Simulation summary

| Crystal | Symmetry | System | Functional | Remark | Result |
|---|---|---|---|---|---|
| Cd3HgS3Se | R3m, No. 160 | - | PET-OMat-S (machine-learned potential) | without LO-TO splitting | highest zone-center phonon 259 cm⁻¹ |
| ScPd6Sb | P4/mmm, No. 123 | - | DFT (PBEsol) | - | density of states within about 0.2 eV of the Fermi level 0.311 states/eV per atom; shear modulus (Hill average) 67.63 GPa; Young's modulus (Hill average) 179.7 GPa; elastic constant C11 283.9 GPa; elastic constant C12 102.5 GPa; elastic constant C13 139.3 GPa |
| TiTaCoAl5 | P4/mmm, No. 123 | - | HSE06 hybrid DFT | not the ground state | volume 15.5 Å³ per atom |
| ScIn | P4/mmm | - | DFT (PBEsol) | - | theoretical band gap 0.00 eV |
| CaCd7O8 | P3m1, No. 156 | - | vdW-DF2 | - | theoretical band gap 0.25 eV |
| Hf2Ru | P-3m1, No. 164 | - | DFT (PBEsol) | - | formation energy -0.32 eV per atom |
| Ca5Se4Te | I4/m | -3% biaxial strain in the (001) plane, other dimensions held | DFT (PBEsol) | - | theoretical band gap 1.54 eV |
| Rb2MgZn2Se4 | C2/m, No. 12 | - | r²SCAN-L | - | electron effective mass 0.23 electron masses |